DFT results

| Compound | System | Theory | Remark | d(H–O) at the TS (bond formed) [Å] | d(Si–O) at the TS (bond formed) [Å] | Transition-state interatomic distance of the O–H bond broken in the reaction [Å] | Transition-state interatomic distance of the Si–O bond broken in the reaction [Å] | Lower bound on the magnitude of the imaginary frequency at the transition state [cm^-1] |
|---|---|---|---|---|---|---|---|---|
| amorphous SiO2 surface bearing 4.1 OH groups per nm² | reaction O-H* + SiPh(OMe)3 → O-SiPh(OMe)2* + MeOH (first ligand exchange), 1.45 nm² surface cell | r²SCAN+rVV10 | one patch of a glass that a learned potential made | 1.15 | 2.08 | 1.27 | 1.77 | 791 |